First-principles data

formula & symmetry & system & functional & remark & result \\
\hline
Li1 Mg1 Pb1 Pt1 & F$\bar{4}$3m & - & MACE-MPA-0 (machine-learned potential) & - & lowest zone-center optical phonon frequency (negative if imaginary) 94.50 cm⁻¹ \\
Fe3 Ta2 V1 & R$\bar{3}$m & - & PBEsol & - & lowest zone-center optical phonon frequency (negative if imaginary) 128.1 cm⁻¹ \\
W2PtCo2Si4 & P3m1 & - & PET-OMat-S (machine-learned potential) & - & lowest zone-center optical phonon frequency (negative if imaginary) 46.38 cm⁻¹ \\
C3H9ISn & P21/m & at 3 GPa & PET-OMAD-S+D3(BJ) (machine-learned potential) & - & lowest zone-center optical phonon frequency (negative if imaginary) -156.9 cm⁻¹ \\
ordered Cd$_{0.25}$Hg$_{0.5}$Zn$_{0.25}$Te & P$\bar{4}$m2 & - & PET-MAD-S 1.6+D3(BJ) (machine-learned potential) & - & lowest zone-center optical phonon frequency (negative if imaginary) 21.06 cm⁻¹ \\
wurtzite InN & P63mc & +2.25% biaxial strain in the (0001) plane & PET-OMat-S (machine-learned potential) & - & lowest zone-center optical phonon frequency (negative if imaginary) 90.33 cm⁻¹ \\
Bi1 Pt16 Zr1 & C2/m & - & PBEsol & - & lowest zone-center optical phonon frequency (negative if imaginary) 69.27 cm⁻¹ \\
Ti3Ni2Cu & P-3m1 & - & MACE-MPA-0 (machine-learned potential) & - & lowest zone-center optical phonon frequency (negative if imaginary) 91.57 cm⁻¹ \\
B1 Br1 O3 Pb2 & P321 & - & PBEsol & - & lowest zone-center optical phonon frequency (negative if imaginary) 62.12 cm⁻¹; average electronic part of the relative permittivity 4.475; mean long-wavelength refractive index 2.115; linear birefringence (e-ray index minus o-ray index) -0.006 \\
Pd3InSn2 & P-6m2 & - & PET-OMat-S (machine-learned potential) & - & lowest zone-center optical phonon frequency (negative if imaginary) 41.81 cm⁻¹ \\
La4PTe2S & P2/m & - & PBEsol & - & lowest zone-center optical phonon frequency (negative if imaginary) 67.33 cm⁻¹ \\
O3 Ti1 V1 & Pm$\bar{3}$m & - & r2SCAN & not the ground state & lowest zone-center optical phonon frequency (negative if imaginary) -175.6 cm⁻¹ \\